First-principles data

At the DFT-PBEsol level, the (11-20) surface of O3-type NaCrS2 (space group R-3m) (3.5 Å film) shows a highest spin magnetic moment among all atomic sites of 2.512 μB.